First-principles data

Compound	System	Functional	Remark	Longitudinal wave velocity along the c axis at constant electric displacement [km s⁻¹]
wurtzite-phase Al0.75Sc0.25N in which 2.08% of the anions are replaced by carbon and 2.08% by oxygen	relaxed lattice parameters and positions (zero stress), one Al36Sc12CN46O SQS, no configurational averaging	PBEsol	-	8.94
wurtzite Al0.67Sc0.33N with Ca on 2.08% of the cation sites and O on 2.08% of the anion sites	stress-free, one quasi-random Al31Sc16CaN47O cell	r2SCAN	-	8.72
AlN (wurtzite), Lu content 8.33% of cation sites	(0001) film, +3% biaxial strain, one Al44Lu4N48 SQS	LDA	not checked against measurements	8.68
wurtzite GaN with Lu on 50% of the cation sites	stress-free, one quasi-random Ga24Lu24N48 cell	HSE06	not checked against measurements	5.05
Al0.67Sc0.33N (wurtzite), Y content 4.17% of cation sites	relaxed lattice parameters and positions (zero stress), one Al30Sc16Y2N48 SQS, no configurational averaging	r2SCAN+rVV10	-	8.50
wurtzite GaN with Li on 8.33% of the cation sites and Ta on 8.33% of the cation sites	stress-free, one quasi-random Ga40Li4Ta4N48 cell	HSE06	not checked against measurements	6.81
wz-AlN:Zn,Si with 12.5% Zn and 12.5% Si as percentages of all cation sites	relaxed lattice parameters and positions (zero stress), one Al36Zn6Si6N48 SQS, no configurational averaging	r2SCAN+rVV10	-	10.47
wz-GaN:Zn,Si with 4.17% Zn and 4.17% Si as percentages of all cation sites	relaxed lattice parameters and positions (zero stress), one Ga44Zn2Si2N48 SQS, no configurational averaging	PBEsol	not checked against measurements	8.02